DFT results

Task: estimate the r²SCAN+rVV10 result for triclinic C₄H₄B₂N₂₀ in P1̄.
Answer: field gradient Vzz (B) 0.65 ×10²¹ V/m², field gradient's asymmetry (B) 0.22, quadrupole coupling size (B) 0.634 MHz and highest NQR line (B) 0.319 MHz

Q: What does r2SCAN give for Y2MnAlC in P4/mmm?
A: The field gradient Vzz (Y) is -16.2 ×10²¹ V/m², the field gradient's asymmetry (Y) is 0.24, the field gradient Vzz (Mn) is -15.8 ×10²¹ V/m², the field gradient's asymmetry (Mn) is 0.00, the quadrupole coupling size (Mn) is 126 MHz and the highest NQR line (Mn) is 37.9 MHz.